Simulation summary

compound & symmetry & theory & remark & result \\
\hline
Mn$_5$V$_3$Si$_{16}$ & P222, #16 & DFT-r2SCAN & - & maximum local moment m$_{max}$ 1.56 μ_B; μ$_{0M}$ 0.00 T; Fermi-level spin polarization magnitude 0.00 %; FM stabilisation energy against the most favourable competing order -26 meV per magnetic atom \\
MgCuO2 & Cmme & r²SCAN+U+rVV10 & - & maximum local moment m$_{max}$ 0.63 μ_B; μ$_{0M}$ 0.00 T; FM stabilisation energy against the most favourable competing order -101 meV per magnetic atom \\
TiCr$_2$FeCa$_2$O$_8$ & Pmn2$_1$, #31 & DFT-r2SCAN & the magnetic order is undecided & maximum local moment m$_{max}$ 3.60 μ_B; μ$_{0M}$ 0.16 T; Fermi-level spin polarization magnitude 100 %; FM stabilisation energy against the most favourable competing order -45 meV per magnetic atom \\
Ta$_3$MnO$_6$ & Immm, #71 & DFT-r2SCAN & - & maximum local moment m$_{max}$ 4.26 μ_B; μ$_{0M}$ 0.00 T; Fermi-level spin polarization magnitude 0.00 %; FM stabilisation energy against the most favourable competing order -11 meV per magnetic atom \\
CuGeO$_3$ & P2$_1$/c, #14 & r²SCAN+U & - & maximum local moment m$_{max}$ 0.71 μ_B; μ$_{0M}$ 0.00 T; FM stabilisation energy against the most favourable competing order -1 meV per magnetic atom \\
Y$_4$Sb$_3$O & I-42d, #122 & DFT-r2SCAN & the magnetic order is undecided & maximum local moment m$_{max}$ 0.05 μ_B; μ$_{0M}$ 0.05 T; Fermi-level spin polarization magnitude 19 % \\
TiCuS$_2$ & R3m, #160 & r²SCANh & - & maximum local moment m$_{max}$ 0.70 μ_B; μ$_{0M}$ 0.00 T; FM stabilisation energy against the most favourable competing order -8 meV per magnetic atom \\
GdLiSi$_2$N$_4$ & I-4, #82 & DFT-r2SCAN & the magnetic order is undecided & maximum local moment m$_{max}$ 6.88 μ_B; μ$_{0M}$ 0.91 T; FM stabilisation energy against the most favourable competing order 0.0 meV per magnetic atom \\
CmN & Fm-3m, #225 & DFT-r2SCAN & - & maximum local moment m$_{max}$ 6.52 μ_B; μ$_{0M}$ 2.55 T; Fermi-level spin polarization magnitude 53 %; FM stabilisation energy against the most favourable competing order 15 meV per magnetic atom \\
V$_2$Cr$_2$Tl$_3$RbCl$_{12}$ & Pm, #6 & DFT-r2SCAN & the magnetic order is undecided & maximum local moment m$_{max}$ 3.36 μ_B; μ$_{0M}$ 0.00 T; FM stabilisation energy against the most favourable competing order -87 meV per magnetic atom \\
GdLiRb$_2$H$_6$ & Fm-3m, #225 & r²SCAN+rVV10 & - & maximum local moment m$_{max}$ 6.83 μ_B; μ$_{0M}$ 0.00 T; FM stabilisation energy against the most favourable competing order -0.6 meV per magnetic atom \\
CuNi$_4$Sc & F-43m, #216 & DFT-r2SCAN & the magnetic order is undecided & maximum local moment m$_{max}$ 0.31 μ_B; μ$_{0M}$ 0.16 T; Fermi-level spin polarization magnitude 41 %; FM stabilisation energy against the most favourable competing order 1 meV per magnetic atom \\
KCu6O8 & C2/m & r²SCAN+U+rVV10 & - & maximum local moment m$_{max}$ 0.64 μ_B; μ$_{0M}$ 0.00 T; FM stabilisation energy against the most favourable competing order -10 meV per magnetic atom \\
Ba5SrFe4O12 & Cmmm & r²SCAN+U & - & maximum local moment m$_{max}$ 3.74 μ_B; μ$_{0M}$ 0.00 T; FM stabilisation energy against the most favourable competing order -171 meV per magnetic atom \\
Co$_3$Ge & Fm-3m, #225 & DFT-r2SCAN & - & maximum local moment m$_{max}$ 1.85 μ_B; μ$_{0M}$ 1.15 T; Fermi-level spin polarization magnitude 54 %; FM stabilisation energy against the most favourable competing order 116 meV per magnetic atom \\
Ir$_5$Co$_3$ & C2/c, #15 & DFT-r2SCAN & - & maximum local moment m$_{max}$ 2.07 μ_B; μ$_{0M}$ 0.83 T; Fermi-level spin polarization magnitude 12 %; FM stabilisation energy against the most favourable competing order 28 meV per magnetic atom \\
GaFe$_9$Ge$_2$ & I4/mmm, #139 & DFT-r2SCAN & - & maximum local moment m$_{max}$ 2.73 μ_B; μ$_{0M}$ 1.82 T; Fermi-level spin polarization magnitude 43 %; FM stabilisation energy against the most favourable competing order 47 meV per magnetic atom \\
NbCo$_6$Te$_3$ & P2$_1$/m, #11 & DFT-r2SCAN & the magnetic order is undecided & maximum local moment m$_{max}$ 1.84 μ_B; μ$_{0M}$ 0.20 T; Fermi-level spin polarization magnitude 4 % \\
TcN$_2$ & Pa-3, #205 & DFT-r2SCAN & the magnetic order is undecided & maximum local moment m$_{max}$ 1.85 μ_B; μ$_{0M}$ 1.11 T; Fermi-level spin polarization magnitude 13 %; FM stabilisation energy against the most favourable competing order 1.1 meV per magnetic atom \\
W2Cr3Ga & P-3m1 & revTPSS & - & maximum local moment m$_{max}$ 1.23 μ_B; μ$_{0M}$ 0.42 T; Fermi-level spin polarization magnitude 7 %; FM stabilisation energy against the most favourable competing order 52 meV per magnetic atom \\
Mo$_2$VB$_4$ & Immm, #71 & DFT-r2SCAN & the magnetic order is undecided & maximum local moment m$_{max}$ 0.25 μ_B; μ$_{0M}$ 0.00 T; Fermi-level spin polarization magnitude 0.00 %; FM stabilisation energy against the most favourable competing order -1 meV per magnetic atom \\
Gd3Ga5O12 & Ia-3d & DFT-r2SCAN & the magnetic order is undecided & maximum local moment m$_{max}$ 6.88 μ_B; μ$_{0M}$ 0.00 T; FM stabilisation energy against the most favourable competing order -1 meV per magnetic atom \\
Ti$_9$CsSb$_6$Te$_6$ & P-31m, #162 & r²SCAN+rVV10 & the magnetic order is undecided & maximum local moment m$_{max}$ 0.44 μ_B; μ$_{0M}$ 0.04 T; Fermi-level spin polarization magnitude 45 %; FM stabilisation energy against the most favourable competing order -10 meV per magnetic atom \\
Ir$_7$MnLa$_{16}$O$_{48}$ & P-1, #2 & DFT-r2SCAN & the magnetic order is undecided & maximum local moment m$_{max}$ 2.29 μ_B; μ$_{0M}$ 0.11 T; Fermi-level spin polarization magnitude 92 %; FM stabilisation energy against the most favourable competing order -5 meV per magnetic atom \\
Cu2ClF3 & Cmc21 & HSE06+D3 & - & maximum local moment m$_{max}$ 0.77 μ_B; μ$_{0M}$ 0.00 T; FM stabilisation energy against the most favourable competing order -8 meV per magnetic atom \\
Pt$_2$PdNi$_2$ & R-3m, #166 & DFT-r2SCAN & - & maximum local moment m$_{max}$ 1.11 μ_B; μ$_{0M}$ 0.00 T; Fermi-level spin polarization magnitude 0.00 %; FM stabilisation energy against the most favourable competing order -19.9 meV per magnetic atom \\
Al$_2$Fe$_3$Nb$_3$ & R-3m, #166 & DFT-r2SCAN & - & maximum local moment m$_{max}$ 2.46 μ_B; μ$_{0M}$ 0.00 T; Fermi-level spin polarization magnitude 0.00 %; FM stabilisation energy against the most favourable competing order -58 meV per magnetic atom \\
Bi$_7$RuO$_{32}$N$_8$ & P2, #3 & r²SCAN+rVV10 & - & maximum local moment m$_{max}$ 3.17 μ_B; μ$_{0M}$ 0.10 T \\
double perovskite OsSr$_2$LiO$_6$ & - & DFT-r2SCAN & the magnetic order is undecided & maximum local moment m$_{max}$ 0.45 μ_B; μ$_{0M}$ 0.10 T; FM stabilisation energy against the most favourable competing order 15 meV per magnetic atom \\
Ga$_4$La$_3$Ba & Pmmn, #59 & DFT-r2SCAN & - & maximum local moment m$_{max}$ 0.11 μ_B; μ$_{0M}$ 0.04 T; Fermi-level spin polarization magnitude 10 % \\
W$_2$Ta$_{14}$CsSi$_{16}$N$_{40}$ & Amm2, #38 & DFT-r2SCAN & the magnetic order is undecided & maximum local moment m$_{max}$ 0.10 μ_B; μ$_{0M}$ 0.03 T; Fermi-level spin polarization magnitude 44 % \\
Ti$_{15}$AlO$_{32}$ & I-4m2, #119 & DFT-HSE06 & the magnetic order is undecided & maximum local moment m$_{max}$ 0.20 μ_B; μ$_{0M}$ 0.02 T \\